Simulation summary

Q: What does revTPSS give for T′-phase lanthanum cuprate?
A: The calculated E_g is 0.0 eV.

Q: What does r²SCAN give for MoGa (P2_13)?
A: The mean density of states in a window of roughly ±0.2 eV centred on E_F is 0.667 states/eV per atom.

Q: What does GLLB-SC give for Mo4S5Se3 (Pm)?
A: The calculated E_g is 1.2 eV.

Task: estimate the GGA-PBE result for Mn3Co5C2 (P4/mbm).
Answer: calculated band gap on the k-point mesh, which may exceed the true gap (0 if below 0.1 eV) 0.00 eV

Q: What does vdW-DF give for In5Sn7 (I4mm)?
A: The mean density of states in a window of roughly ±0.4 eV centred on E_F is 0.559 states/eV per atom.

Task: estimate the PET-OMat-S (machine-learned potential) result for SrZrPd4Ga4 (P4mm) ((001)-plane biaxial strain: -3%).
Answer: elastic strain energy 2.979 meV per atom and mean in-plane stress (negative in compression) -0.993 GPa

Task: estimate the GGA-PBEsol result for a nanosheet of Tl2ClI (+3% equibiaxial in-plane strain).
Answer: calculated minimum direct energy gap 2.431 eV

Task: estimate the r²SCAN result for Na2Zn2O3 (P4_32_12).
Answer: hole eff. mass (directional harmonic avg.) 1.006 m0

Q: What does RPBE give for a nanosheet of GST124 (uniaxial ε = +1% along the shortest lattice translation)?
A: The ionisation energy is 4.7 eV.

When unstrained CuI (zincblende, F-43m) is measured, the band gap is 3.12 eV (direct, T up to about 10 K).
Q: What does GGA-PBE give for γ-cuprous iodide (F-43m) ((111)-plane biaxial strain: -2%)?
A: The calculated E_g is 1.1 eV.

Task: estimate the PBE+U result for Co2Si2O7 (C2/c).
Answer: formation energy -2.3 eV atom⁻¹

Q: What does GGA-PBEsol give for CuGaPCl (I2_12_12_1) (+2% biaxial (100) strain at constant perpendicular cell length)?
A: The calculated minimum direct energy gap is 0.832 eV.

Task: estimate the GGA-PBEsol result for Ti3VSi3Ge (Pm) ((010)-plane biaxial strain: +1%).
Answer: mean density of states in a window of roughly ±0.2 eV centred on E_F 0.636 states/eV per atom, elastic strain energy 1.575 meV per atom and mean in-plane stress (negative in compression) 1.852 GPa

Q: What does GGA-PBEsol give for ZrNiSi2 (P4/mmm)?
A: The volume is 14 Å³ per atom.

Q: What does PET-OMat-S (machine-learned potential) give for TlAg2PS4 (I-42m)?
A: The lowest zone-centre optic mode frequency (negative when imaginary) is 16.12 cm^-1.

Task: estimate the PET-OMAD-S (machine-learned potential) result for BaCaAl8 (C2/m) (remark: doubtful).
Answer: lowest zone-centre optic mode frequency (negative when imaginary) 57.74 cm^-1